Simulation summary

Compound & Symmetry & System & Theory & Result \\
\hline
La3Rh2Si3 & Cmcm & - & r2SCAN & net magnetic moment 0.00 μB/atom \\
Li$_{2}$Hg$_{2}$O$_{3}$ & Fmm2 & spin-paired calculation & r2SCAN & density 7.37 g/cm³; cohesive energy 2.93 eV/atom \\